DFT results

DFT (r2SCAN) predicts that non-polar orthorhombic (Pbcn) HfO2 where Mo fills 6.25% and charge-compensating vacancies fill 3.12% of the cation sites (fully relaxed Hf29Mo2O64 supercell, one special quasi-random structure) (remark: not checked against measurements) has a shortest edge of the pseudocubic cell of 4.905 Å, a middle edge of the pseudocubic cell of 5.196 Å and a longest edge of the pseudocubic cell of 5.722 Å.

r2SCAN+rVV10 predicts that Ce-doped monoclinic HfO2 (P21/c) with 6.25% of cation sites substituted (epitaxially strained to the (111) plane of the polar phase at -2% biaxial strain, in its own lowest-energy orientation, single Hf30Ce2O64 SQS) (remark: not checked against measurements; the monoclinic phase is strongly distorted) has a shortest edge of the pseudocubic cell of 5.039 Å, a middle edge of the pseudocubic cell of 5.160 Å and a longest edge of the pseudocubic cell of 5.352 Å.

DFT-PBEsol predicts that tetragonal (P42/nmc) Hf0.5Zr0.5O2:Yb with Yb at a cation-site fraction of 18.8% and compensating V_O at an O-site fraction of 4.69% (fully relaxed Hf13Zr13Yb6O61 supercell, one special quasi-random structure) (remark: not checked against measurements; nearer to cubic than to tetragonal) has a shortest edge of the pseudocubic cell of 5.103 Å, a middle edge of the pseudocubic cell of 5.110 Å and a longest edge of the pseudocubic cell of 5.116 Å.

DFT-PBEsol gives La/Ta co-doped tetragonal ZrO2 (P42/nmc) with 6.25% La and 6.25% Ta on the cation sites (epitaxially strained to the (001) plane of the polar phase at 0% biaxial strain, in its own lowest-energy orientation, single Zr28La2Ta2O64 SQS) (remark: not checked against measurements) a shortest edge of the pseudocubic cell of 5.086 Å, a middle edge of the pseudocubic cell of 5.098 Å and a longest edge of the pseudocubic cell of 5.276 Å.

r2SCAN+rVV10 predicts that 6.25 cat.% Gd + 6.25 cat.% Sc co-doped tetragonal ZrO2 (P42/nmc) with compensating O vacancies on 3.12% of O sites (fully relaxed Zr28Gd2Sc2O62 supercell, one special quasi-random structure) (remark: not checked against measurements) has a shortest edge of the pseudocubic cell of 5.109 Å, a middle edge of the pseudocubic cell of 5.122 Å and a longest edge of the pseudocubic cell of 5.144 Å.

r2SCAN+rVV10 gives Zr-doped monoclinic HfO2 (P21/c) with 25% of cation sites substituted (fully relaxed Hf24Zr8O64 supercell, one special quasi-random structure) a shortest edge of the pseudocubic cell of 5.100 Å, a middle edge of the pseudocubic cell of 5.196 Å and a longest edge of the pseudocubic cell of 5.268 Å.

DFT (LDA) gives oxygen-deficient antipolar Pbca HfO2 with cation fractions of 3.12% La and 3.12% Al compensated by vacancies at 1.56% of the oxygen positions (fully relaxed Hf30LaAlO63 supercell, one special quasi-random structure) (remark: not checked against measurements) a shortest edge of the pseudocubic cell of 4.948 Å, a middle edge of the pseudocubic cell of 5.010 Å and a longest edge of the pseudocubic cell of 5.171 Å.

DFT (LDA) predicts that Ce-doped monoclinic Hf0.25Zr0.75O2 (P21/c) with 3.12% of cation sites substituted (fully relaxed Zr24Hf7CeO64 supercell, one special quasi-random structure) has a shortest edge of the pseudocubic cell of 5.091 Å, a middle edge of the pseudocubic cell of 5.183 Å and a longest edge of the pseudocubic cell of 5.244 Å.